Q: What does DFT (r2SCAN) give for an O vacancy with added H and NH2 near the interface of SiO2 on Si(001) (model 2) (0.8 angstroms inside the silicon from interface 1) (remark: one site in one model; a lower structure may be missing; not checked against measurements)?
A: The binding energy (positive if bound) relative to a free H atom and a free NH2 radical (charge 0 before and after) is 4.68 eV, the binding energy (positive if bound) relative to a free H atom and a free NH2 radical (Fermi level at the VBM of Si) is 4.68 eV, the binding energy (positive if bound) relative to a free H atom and a free NH2 radical (Fermi level at mid-gap of Si) is 4.68 eV and the binding energy (positive if bound) relative to a free H atom and a free NH2 radical (Fermi level at the CBM of Si) is 4.68 eV.